Calculated properties

CdMnSe$_2$ (Pna2$_1$) | HSE | average altermagnetic spin splitting (HSE06): 0.013 eV
K$_2$CuMn$_2$(SeH)Se$_3$ (Aem2) | a study of an altermagnet's splitting in HSE06 (with r2SCAN's k-mesh correction) (remark: from a coarse k-mesh) | average altermagnetic spin splitting (HSE06): 0.047 eV
beta-manganese dioxide | a test of r2SCAN's magnetic order (no splitting calculated) | average altermagnetic spin splitting (HSE06): 0.000 eV
Ba$_2$Sm$_2$Fe$_4$O$_{11}$ (P4/mmm) | a test of r2SCAN's magnetic order (no splitting calculated) | average altermagnetic spin splitting (HSE06): 0.000 eV
CsRbCu$_4$F$_{12}$ (C2) | HSE | average altermagnetic spin splitting (HSE06): 0.074 eV
Sr4Y4Mn2Fe3Zr3O24 (Cc) | HSE | average altermagnetic spin splitting (HSE06): 0.136 eV
scheelite holmium chromate | a test of r2SCAN+U's magnetic order (no splitting calculated) | average altermagnetic spin splitting (HSE06): 0.000 eV
AlV2O4 (I41/amd) | HSE | average altermagnetic spin splitting (HSE06): 0.228 eV
Sr$_2$N$_3$H (Cc) | HSE | average altermagnetic spin splitting (HSE06): 0.025 eV
Sr2AlGeRu2O10 (P2/c) | a study of an altermagnet's splitting in HSE06 (with r2SCAN's k-mesh correction) (remark: from a coarse k-mesh) | average altermagnetic spin splitting (HSE06): 0.018 eV
MoSbO$_4$ (Cc) | a test of r2SCAN+U's magnetic order (no splitting calculated) (remark: not an altermagnet) | average altermagnetic spin splitting (HSE06): 0.000 eV
Co4Fe8V3O18(PO4)3 (C2) | HSE | average altermagnetic spin splitting (HSE06): 0.238 eV
Hg1201 (Ba$_2$CuHgO$_4$) (P4/mmm) | a test of r2SCAN's magnetic order (no splitting calculated) | average altermagnetic spin splitting (HSE06): 0.000 eV
BiMnSiO5 (C2/c) | HSE | average altermagnetic spin splitting (HSE06): 0.055 eV
perovskite neodymium chromite | a study of an altermagnet's splitting in HSE06 (with r2SCAN+U's k-mesh correction) (remark: from a coarse k-mesh) | average altermagnetic spin splitting (HSE06): 0.018 eV
BaV$_{10}$O$_{17}$ (C2/c) | a test of r2SCAN+U's magnetic order (no splitting calculated) (remark: not an altermagnet) | average altermagnetic spin splitting (HSE06): 0.000 eV